Simulation summary

We ran r2SCAN+rVV10 on a surface Zr atom (bonded to 6 O, and to N of the adsorbate; 1.3 Å below the adsorbate-free surface's top heavy atom) beside intact adsorbed SiH(NMe2)3 on hydroxylated (-111) surface of monoclinic ZrO2 with 4.5 bridging OH groups per nm² (at a coverage of 0.75/nm²) (remark: a bond of the surface opens) and found that its shortest Zr–O bond length is 2.04 Å, its longest Zr–O bond length is 2.23 Å and its substrate–adsorbate bond distance d(Zr–N) is 2.61 Å.